Task: estimate the DD-PBE0 on HSE06 geometries result for the N_O–F_O pair in zircon (ZrSiO4) (charge +1, spin 1/2, about Cs symmetry, nucleus: N with 1 Si at 1.74 Å and 2 Zr at 2.22 to 2.30 Å, part of the defect and with the most spin).
Answer: isotropic hyperfine parameter A_iso of ¹⁴N 23.1 MHz, ¹⁴N anisotropic hyperfine constant b (A∥ = a + 2b) 39.0 MHz, e²Qq/h (¹⁴N) 5.69 MHz and site spin magnetisation (Voronoi-cell integration) 0.875 electrons